DFT results

r²SCAN gives Mg at the Σ3 (112)[1-10] symmetric tilt grain boundary in fcc Rh (substituting for Rh, 5.65 solute atoms per nm²) (remark: the solute changed the boundary's structure) a shortest Mg-Rh distance of 2.64 Å, a shortest Mg-Mg distance of 2.69 Å, a Bader charge of the Mg solute of 1.58 e and an expansion normal to the boundary, relative to the clean one of 0.08 Å.